Computed values

compound  system  functional  remark  sole stable charge state within the Si0.5Ge0.5 band gap [e]
Si dangling bond (backed by one Ge, one O and one Si) with Sb in place of the Si near the interface of SiO2 on Si0.5Ge0.5(001) strained to Si  0.7 Å into the Si0.5Ge0.5 from interface 2  TASK  one site in one model; shallow levels aren't counted  0.00